Ni$_{2}$CoCuIn$_{2}$ (space group P3m1, #156), +3% biaxial strain parallel to (0001) by GGA-PBEsol → volume per atom 14.0 Å³/atom
RuNi$_{3}$Co$_{2}$ (space group P3m1, #156) by DFT-LDA → total magnetic moment per atom 0.72 Bohr magnetons per atom
CsAgSe (space group Cmcm, #63) by GGA-PBEsol (remark: without LO-TO splitting) → highest-frequency Γ mode without LO–TO splitting 271 1/cm
CsKI$_{2}$O$_{6}$ (space group Pm, #6) by mBJ → median optical transition energy 9.559 eV
PbCdSe$_{2}$ (space group P6$_{3}$mc, #186), uniaxially strained by -4.5% along [11-20] by GLLB-SC → theoretical smallest direct gap 2.135 eV
hexagonal Laves phase YOs$_{2}$, +2.4% biaxial strain parallel to (0001) by GGA-PBEsol (remark: doubtful) → ΔE vs. the undeformed cell 14.71 meV atom⁻¹
LiVTe$_{2}$ (space group P6$_{3}$/mmc, #194) by r²SCAN → volume per atom 21.8 Å³/atom
Y5NiSe4 (space group I4/m), +0.8% biaxial strain in the (001) plane by HSE → theoretical electronic band gap 0.00 eV